Computed values

MACE-MPA-0 (machine-learned potential) predicts that tetragonal TiVNi₂Ge₄ (I4/mmm, #139) has an elastic tensor component C44 of 39.26 GPa, a highest Gamma-point phonon wavenumber of the calculated cell of 287.3 cm-1, a Poisson's ratio (Voigt–Reuss–Hill average) of 0.396, a longitudinal wave velocity of the polycrystalline aggregate of 5.080 km/s, an isotropic aggregate V_S of 2.105 km/s and a Debye temperature from elastic constants of 296.1 K.